{"formula": "CaYAuGe", "sg": "F-43m, no. 216", "xc": "PBEsol", "heat of formation [eV per atom]": -0.78}
{"formula": "HfZrN(11-20)", "sg": "P3m1, no. 156", "case": "d_slab = 4.8 Å", "xc": "r2SCAN", "DOS near EF (about ±0.2 eV) [states/eV per atom]": 0.740}
{"formula": "LaYAgAl(110)", "sg": "P4mm, no. 99", "case": "d_slab = 7.6 Å", "xc": "r2SCAN", "vacuum work function [eV]": 3.15}
{"formula": "Cd3Zn2Te5", "sg": "Cm", "case": "Ga substituting for Cd (site 3 of 3), 1 in 9", "xc": "PBEsol", "remark": "doubtful", "net μ_spin per cell [μB]": 0.241, "largest single-site spin moment (m_max) [μB]": 0.052}